Simulation summary

Formula  Space group  Case  Theory  Result
Zn3Cd5S8  Cm, no. 8  -  HSE06 hybrid DFT  calculated band gap 2.49 eV
Cr4Ru(100)  I4/m, no. 87  6.4 Å thick layer  GGA-PBEsol  surface formation energy 3.28 J/m^2